Computed values

GeSiCSn (Pmm2) by PET-MAD-S 1.6 (machine-learned potential) → volume per atom 18.3 Å³ per atom
KTiS2 (R3m), (11-20) facet, 3.5 Å film by TM → E_vac − EF 2.99 eV
Rb2TlFeO4 (I-4) by GGA-PBEsol (remark: not the ground state) → stiffness matrix element C11 100.9 GPa, stiffness matrix element C12 36.36 GPa, stiffness matrix element C13 39.18 GPa, stiffness matrix element C33 40.11 GPa, stiffness matrix element C44 22.05 GPa, highest zone-center phonon frequency of the computed cell 552.0 1/cm
Ga3Bi (P6_3/mmc), (10-10) facet, 11.4 Å film by OFR2 (remark: doubtful) → N(E) within ~0.2 eV of EF 0.298 states/eV per atom
GaAl2PSb2 (Cm), (010) surface, 10.5 Å film by HSEsol → calculated electronic band gap 1.23 eV
WReS4 (Pmmn), sheet, 1 layer by r²SCAN+rVV10 → N(E) within ~0.2 eV of EF 0.491 states/eV per atom
TiSn2S2SeTe3 (P1) by HSE06+D3(BJ) (remark: doubtful: it includes the strain energy of another functional's geometry) → ΔE_mix vs. R3 Ti3S2SeTe3 and R3 Sn3S2SeTe3 50.03 meV per atom
TiAu4 (C2/m) by HISS → N(E) within ~0.4 eV of EF 0.419 states/eV per atom
CaYAgAl (F-43m), neutral vacancy on the Ag sublattice, 32-atom cell, from the pure elements by PET-OMAD-S (machine-learned potential) → formation enthalpy 1.03 eV
Nb3V2W3 (Cmmm) by HSE → volume per atom 15.9 Å³ per atom
SrBiAs (Cmcm), (001) facet, 8.7 Å film by r²SCAN+D3(BJ)+SOC (remark: doubtful: the cells may differ in a second way, such as a distortion that only some of them made, so their differences needn't come from the stated change) → E_vac − EF 3.38 eV
La6RuIr2Rh (R3), Zr atom occupying a La lattice site (site 2 of 2), 1 in 18 by HSE → substitutional energy 0.49 eV
Tl2S2Te (Cmc21) by GGA-PBEsol → calculated electronic band gap 0.00 eV
Y2Ge3N4O3 (P-42_1m) by GGA-PBEsol → ΔEf -1.45 eV per atom
InGaSTe (P-6m2), As atom occupying a Te lattice site, 1 in 8 by r²SCAN+D3(BJ)-ATM → substitutional energy 0.75 eV
K2CdP2O7 (C2/c) by r²SCAN → ΔEf -2.38 eV per atom
CdCoC2O6 (R-3), S substituting for O, 1 in 24 by PBEsol+DMFT → maximum long-time d-shell magnetic moment in the paramagnetic phase 2.879 μ_B, maximum equal-time d-shell moment 2.901 μ_B
La3Cu4Al2In2 (Fmm2) by r²SCAN (remark: doubtful: it includes the strain energy of another functional's geometry) → ΔEf -0.36 eV per atom
HgSb2 (I4_1/amd), (110) facet, 4.1 Å film by r²SCAN → VBM depth below vacuum 4.38 eV
TiNbPdZn (P4mm), (110) surface, 7.9 Å film by HISS+SOC → calculated electronic band gap 0.00 eV
TiNb2Mo3 (Amm2), (010) facet, 4.6 Å film by AM05 (remark: doubtful: it includes the strain energy of another functional's geometry) → E_surf 2.74 J/m2
Sc2AlNbO7 (Cm), neutral vacancy on the O sublattice (site 2 of 5), 33-atom cell, from the pure elements by HSE → formation enthalpy 6.48 eV
B2 VRu, Mn atom occupying a vanadium lattice site, 6.25% Mn by r²SCAN+rVV10 (remark: doubtful: the cells may be in different spin or electronic states, so their differences needn't come from the stated change) → N(E) within ~0.4 eV of EF 0.954 states/eV per atom
MgZrPtAg (F-43m), (110) facet, 9.3 Å film by GGA-PBEsol → E_surf 1.41 J/m2
Ag2CdSiS3Se (Cm) by r²SCAN → me* 0.19 m₀
Na2MgSnSe4 (I-4), (100) facet, 10.3 Å film by r²SCAN → VBM depth below vacuum 6.15 eV
Si8C7Ge (F-43m), neutral vacancy on the C sublattice (site 2 of 2), 64-atom cell by TPSS (remark: doubtful) → net spin magnetic moment per cell 0.219 μ_B, maximum spin magnetic moment on a single atom 0.013 μ_B
Sc2TaNbGe2 (P-4m2), (001) facet, 7.4 Å film by PBEsol+DMFT → maximum long-time d-shell magnetic moment in the paramagnetic phase 0.101 μ_B, maximum equal-time d-shell moment 1.701 μ_B, mass enhancement factor 1.022
Nb2VRu6Zn3 (Immm) by PET-OMAD-S (machine-learned potential) → ΔEf -0.24 eV per atom
Pb2Sn2SSe3 (P4mm), Bi substituting for Se (site 2 of 3), 1 in 12 by rMGGAC (remark: doubtful) → net spin magnetic moment per cell 0.407 μ_B, maximum spin magnetic moment on a single atom 0.087 μ_B
Mg3Zn8Al (Cm), neutral Al-on-Mg antisite (next to 1 Al, 3 Mg and 12 Zn), 36-atom cell by rev-vdW-DF2 → N(E) within ~0.4 eV of EF 0.300 states/eV per atom
MnPd11 (Immm), Cu atom occupying a Pd lattice site (site 2 of 5), 1 in 33 by GGA-PBEsol (remark: not the ground state) → N(E) within ~0.4 eV of EF 1.389 states/eV per atom, spin polarization around the Fermi energy 9.12 %, net spin magnetic moment per cell 14.87 μ_B, maximum spin magnetic moment on a single atom 3.891 μ_B